First-principles data

Formula; Symmetry; System; Method; Result; lab value
NbS2; R-3m; +2.4% biaxial strain in the (0001) plane; r2SCAN+D3(BJ); "unit-cell parameter a 3.451 angstrom; c-axis length 17.95 angstrom; ρ 4.225 g/cm³; average nearest-neighbour interatomic distance 2.488 angstrom; d_min(S–first shell) 2.488 angstrom; maximum first-shell bond length around sulfur 2.488 angstrom"; unstrained NbS2 (phase not stated): density 4.4 g/cm³
orthorhombic ordered In₀.₈Ga₀.₂P₀.₆As₀.₄; Imm2, orthorhombic; -1% biaxial strain in the (001) plane; hybrid DFT (HSE06); "unit-cell parameter a 4.122 angstrom; b 20.70 angstrom; c-axis length 5.934 angstrom; ρ 5.063 g/cm³; average nearest-neighbour interatomic distance 2.496 angstrom; d_min(Ga–first shell) 2.376 angstrom"; -
tetragonal BaTeSe₂; P4mm, tetragonal; -; DFT-PBEsol; "unit-cell parameter a 5.348 angstrom; c-axis length 4.244 angstrom; ρ 5.784 g/cm³; average nearest-neighbour interatomic distance 2.922 angstrom"; -
tetragonal Cu₂InO₄; I4₁/a, tetragonal; -; DFT (r2SCAN); "unit-cell parameter a 5.507 angstrom; c-axis length 9.549 angstrom; ρ 7.016 g/cm³; average nearest-neighbour interatomic distance 1.926 angstrom"; -
filled skutterudite LaOs₄As₁₂; -; -1.6% uniaxial strain along [111]; DFT (r2SCAN); "unit-cell parameter a 8.557 angstrom; ρ 9.536 g/cm³; average nearest-neighbour interatomic distance 2.498 angstrom; d_min(Os–first shell) 2.449 angstrom; maximum first-shell bond length around osmium 2.461 angstrom; mean transverse normal strain 0.425 %"; unstrained LaOs4As12 (filled skutterudite, Im-3): a = 8.544 Å
cubic Mn₂FeAs; F4̄3m, cubic; -; DFT-PBEsol; "unit-cell parameter a 5.637 angstrom; ρ 8.925 g/cm³; average nearest-neighbour interatomic distance 2.441 angstrom; d_min(Fe–first shell) 2.441 angstrom; maximum first-shell bond length around iron 2.441 angstrom"; -
orthorhombic USSe; Pnma, orthorhombic; +1.5% uniaxial strain along [100]; DFT-PBEsol; "unit-cell parameter a 7.280 angstrom; b 3.976 angstrom; c-axis length 8.505 angstrom; ρ 9.418 g/cm³; average nearest-neighbour interatomic distance 2.783 angstrom; d_min(Se–first shell) 2.985 angstrom"; -
Ti3Ni4; I4/mmm; -; DFT (r2SCAN); "unit-cell parameter a 3.077 angstrom; c-axis length 19.14 angstrom; ρ 6.936 g/cm³; average nearest-neighbour interatomic distance 2.495 angstrom"; -